First-principles data

## high-temperature clinopyroxene CrLiSi2O6 (110) surface
r2SCAN+U results
surface energy: 1.15 J/m2

## orthorhombic Al7Ni5Y (Imm2)
r2SCAN meta-GGA results
shear modulus: 92 GPa
Young's modulus: 227 GPa

## Ba2CoWO6 (Fm-3m), neutral O vacancy, O-rich
r2SCAN meta-GGA results
formation energy: 5.17 eV

## GaAl2Sb3 (Cc), (010) surface
RPBE results
adsorption energy of H by RPBE: 0.52 eV